First-principles data

Crystal  Case  Functional  Remark  Result
α-cristobalite SiO2(101) with 4.9 single silanols per nm²  reaction Al-O-H* + GaMe3 → Al-O-GaMe2* + CH4 (next cycle's ligand exchange; following O-H* + AlMe3 → O-AlMe2* + CH4 and then O-AlMe2* + H2O → O-AlMe(OH)* + CH4 and then O-AlMe(OH)* + H2O → O-Al(OH)2* + CH4; the grafted Al is bonded to one O and one OH of the surface), 1.63 nm² cell  rev-vdW-DF2//r²SCAN+rVV10  not checked against measurements; the reference surface relaxed to a lower form; the starting fragment isn't quite the equation's  reactant adsorption energy (negative if bound) -0.92 eV; reaction energy with reactants and products at infinite separation -1.87 eV; ΔE_rxn from separated reactants to products still adsorbed on the surface -2.07 eV; ΔE_des (gaseous product) 0.20 eV
H/Si(110) at a coverage of one H on every top-layer Si atom  etch step (*Si)(*SiH)2Si• + CH2F2(g) → (*Si)(*SiH)2SiF + CH2F(g) (the dangling bond taking F from CH2F2), simulation box with 1.25 nm² in-plane area  HSE06-D3(BJ)//r²SCAN+rVV10 with a ωB97M-V cluster correction  not checked against measurements  reactant adsorption energy (negative if bound) -0.13 eV; ΔE_rxn with reactants and products at infinite separation -0.60 eV; E(adsorbed products) − E(separated reactants) -0.71 eV; E_des of the gaseous product 0.11 eV